Simulation summary

| formula | space group | method | result |
|---|---|---|---|
| Mo3Nb2Si | Cmmm, no. 65 | DFT-HSE06 | D(E) averaged from about 0.4 eV below to about 0.4 eV above EF 0.547 states/eV per atom; Hill-averaged shear modulus GH 88.65 GPa; Hill-averaged Young's modulus 236.2 GPa; largest normal-mode wavenumber at the simulation cell's Brillouin-zone center 322.2 1/cm; enthalpy of mixing ΔH_mix from the Cmmm end members Nb5Si and Mo5Si -47.23 meV per atom; Poisson's ratio from the Hill-averaged bulk and shear moduli 0.332 |
| Pt9Mn2Hf | P-3m1, no. 164 | DFT-HSE06 | D(E) averaged from about 0.4 eV below to about 0.4 eV above EF 0.458 states/eV per atom; spin polarization ratio near the Fermi energy 3.61 %; max. atomic spin moment ms 4.407 μ_B |